[r²SCAN] non-crystalline InGaZnO4, O atom (bonded to 1 In, 2 Ga and 1 Zn; 2.69 Å from the defect) at an O vacancy holding two H (charge 0; as two H on metals; the missing O was bonded to 2 In and 1 Ga; nearest metals In at 2.0 Å, Ga at 2.0 Å, In at 2.9 Å, Ga at 3.6 Å and Ga at 3.9 Å) (remark: not checked against measurements; a learned potential made the glass; includes a lasting rearrangement of the glass; with the core hole its sign may differ): initial-state O 1s core-level binding energy shift relative to the O average in the defect-free film = 0.51 eV, initial-state chemical shift of the O 1s XPS binding energy from the same atom's defect-free value = -0.04 eV